{"formula": "LiRuY₂", "sg": "P4/mbm, no. 127", "xc": "SCAN", "E_form [eV per atom]": -0.2}
{"formula": "Pt₂Zn", "sg": "P3̄m1, no. 164", "xc": "DFT (r2SCAN)", "average volume per atom [Å3/atom]": 15}
{"formula": "Ba₃OPb(121) surface", "sg": "Imma, no. 74", "xc": "DFT (r2SCAN)", "remark": "on (121), with the saddle 0.38 eV below the gas", "r²SCAN barrier height Eb for dissociative chemisorption of gaseous NH₃ [eV]": 0.00}
{"formula": "Y2HfS5", "sg": "Pbam", "xc": "DFT (r2SCAN)", "modulus of elasticity in shear [GPa]": 46, "elastic modulus [GPa]": 117}